DFT results

| compound | case | theory | remark | potential energy V (zero for the slab at rest with the projectile far away) [eV] |
|---|---|---|---|---|
| Si(100)-(2×1), with one Cl on each dimer atom | one impact of a neutral 35 eV Ar atom, incident along the normal, aimed at a point 0.1 Å from the highest Si atom, on a line that passes 0.75 Å from Cl 1.9 Å above the top and 0.10 Å from Si at the top, slab at 0 K, at the moment of the greatest force on the projectile | RPBE on r²SCAN geometries | not checked against measurements; one trajectory, not a mean | 14.39 |